Calculations on the (010) face of Cs1 Pd1 Rb1 S2 [Imm2] (11.0 Å film) with GGA-PBEsol yield an ionization energy of 3.84 eV.

Calculations on the (110) surface of NiTaO4 [I41md] (11.6 Å film) with HISS yield an ionization energy of 9.52 eV.

With r²SCAN, we obtain for the (100) surface of NdSF [P4/nmm] (9.7 Å film) an ionization energy of 5.88 eV.

Calculations on the (100) face of As2 Ba1 Mn1 O8 [C2/m] (12.1 Å film) with HISS (remark: not the ground state) yield an ionization energy of 8.13 eV.

With r2SCAN+rVV10, we obtain for the (100) surface of Cd4SnSe5 [I4/mmm] (4.0 Å film) an ionization energy of 5.44 eV.

Calculations on the (100) face of Hg1 S1 Se2 Zn2 [I-4m2] (8.0 Å film) with LDA yield an ionization energy of 5.60 eV.

Calculations on an atomically thin sheet of Al2 Se5 [C2/m] (4 layers) with N12-SX yield an ionization energy of 5.75 eV.

With r²SCAN, we obtain for the (110) surface of chalcopyrite AgInSe2 [I-42d] (4.3 Å film) an ionization energy of 6.13 eV.

Calculations on the (100) surface of Ca2ZnN2 [I4/mmm] (3.6 Å film) with LDA yield an ionization energy of 2.00 eV.

With HSE, we obtain for the (010) face of Bi2 Na1 Nb1 O6 [P2_1/c] (6.0 Å film) an ionization energy of 6.60 eV.

With HSE, we obtain for the (010) surface of CdZnSeTe [Cc] (8.6 Å film) an ionization energy of 6.01 eV.

Calculations on the (100) face of Cd1 Hg2 S3 [Imm2] (12.4 Å film) with GGA-PBEsol yield an ionization energy of 5.67 eV.

With GGA-PBEsol, we obtain for the (101) face of N2 O1 Zr2 [I4/mmm] (7.5 Å film) an ionization energy of 4.98 eV.

Calculations on the (010) surface of ScBi2S4Cl [C2/m] (3.9 Å film) with r²SCAN yield an ionization energy of 6.89 eV.

Calculations on the (010) face of As5 Ga4 In1 [Cm] (6.1 Å film) with GGA-PBEsol yield an ionization energy of 4.99 eV.

Calculations on an atomically thin sheet of S1 Se1 Sn2 [Pmc2_1] (2 layers) with rev-vdW-DF2 (remark: doubtful) yield an ionization energy of 4.61 eV.